{"formula": "Br6 Ca2 Hg1", "sg": "C2/m", "case": "2D sheet, 2 monolayers", "xc": "TASK", "ionization potential [eV]": 7.66}
{"formula": "MgSe2", "sg": "C2/m", "case": "(010) surface, 8.9 Å film", "xc": "MS0", "ionization potential [eV]": 5.49}
{"formula": "Li1 Rb2 S4 V1", "sg": "Fddd", "case": "(010) slab, 16.3 Å thick", "xc": "LDA", "ionization potential [eV]": 4.97}
{"formula": "Pt3TeS4Se", "case": "sheet", "xc": "TASK", "remark": "doubtful", "ionization potential [eV]": 5.54}